Simulation summary

With r²SCAN+rVV10, we obtain for a single W adatom on Ir(111) under 1.5% of biaxial tension a shortest distance to an Ir atom at the most stable adsorption site of 2.34 Å, a vertical adatom height in the most favourable adsorption site, referenced to the clean surface's outermost atom of 1.66 Å, a Bader charge in the ground-state adsorption site of 0.88 e, an abs(m_s) of the adatom from Hirshfeld partitioning, lowest-energy adsorption site of 0.00 μ_B and an energy of the hcp hollow relative to the fcc hollow of -0.214 eV.